HSEsol predicts that the (100) face of Ag2 Hg1 Si1 Te4 in I-42m (9.4-Å-thick slab) has a conduction band minimum below the vacuum level of 4.82 eV.
PET-OMAD-S (machine-learned potential) gives ordered GeTe0.25Se0.75 in R3m a Voigt–Reuss–Hill shear modulus of 22.79 GPa, an E_VRH of 56.85 GPa, a C11 of 84.16 GPa, a C12 of 24.55 GPa, a C13 of 28.13 GPa and a C33 of 36.12 GPa.
r2SCAN gives the Co_Ag defect in Ag1 O1 Rb1 in I4/mmm (1 of 12 replaced) (remark: doubtful: it includes the strain energy of another functional's geometry) an energy of substitution of -0.43 eV.
PBEsol predicts that the (11-20) surface of Ga4C3 in R-3m (8.4 Å film) has a ⟨d_NN⟩ of 1.980 angstrom, a vertical distance between the film's topmost and bottommost nuclei of 6.887 angstrom and a minimum distance between any two atoms of 1.938 angstrom.
AM05 predicts that the V_O⁰ defect (site 2 of 3) in alumina in R3m (35-atom supercell, Al-rich conditions) (remark: doubtful: it includes the strain energy of another functional's geometry) has a formation energy of 1.76 eV.
LDA gives the (110) face of ordered PbSe0.5S0.5 in P4/mmm (12.2-Å-thick slab) (remark: doubtful: it includes the strain energy of another functional's geometry) a surface energy γ of 0.29 J/m2.
rSCAN predicts that the V_Rb⁰ defect in vacancy-ordered double perovskite rubidium hexachlorostannate (36-atom supercell) has a total spin moment per cell of 1 μB and a maximum atom-resolved spin moment of 0.036 μB.
SevenNet-l3i5 (machine-learned potential) predicts that Cd6 S1 Se2 Te3 in Cm has a formation energy of -0.53 eV/atom.
LDA gives Cu1 Ga1 S4 Zn2 in I-42m a calculated largest gap near E_F of 1.452 eV and a calculated energy of the lowest unoccupied state relative to the highest occupied state of 1.452 eV.
PBE+D3(BJ) gives ordered In0.5Ga0.5S in P63mc a formation energy of -0.62 eV/atom.
PBE+D3(BJ) predicts that a freestanding sheet of Hf1 Se3 Sn1 Te1 in Cm (1-layer-thick film) has a cleavage energy E_cl of 0.37 J/m2.
LDA gives the (100) surface of ZrO2 in P42/nmc (5.4 Å film) (remark: doubtful: it includes the strain energy of another functional's geometry) a surface energy γ of 2.01 J/m2. When ZrO2 (tetragonal, P42/nmc) is measured, the mean surface energy is 0.9 J/m² (nanostructure, surface enthalpy, nanocrystalline samples, area from XRD crystallite size, oxide melt solution calorimetry).
HSE06@PBE gives HfSnO4 in Cmmm a calculated VBM–CBM gap of 3.91 eV.
PBEsol gives Ba3 O9 Ti2 Zr1 in P-3m1 a lattice parameter a of 5.710 angstrom, a c of 7.003 angstrom, a mass density of 6.239 g/cm³, a ⟨d_NN⟩ of 2.155 angstrom and an average bond length from Ba to its 12 closest atoms of 2.857 angstrom.
PBE+D3(BJ) predicts that a freestanding sheet of Bi1 S1 Sb1 Te2 in R3m (number of layers: 3) has a ⟨d_NN⟩ of 2.963 angstrom, a thickness excluding van der Waals radii of 26.41 angstrom and an average spacing between adjacent layers of 9.735 angstrom.
PBE gives ordered In2.5Al0.5N2P in Cm an average bond length from P to its 4 closest atoms of 2.483 angstrom.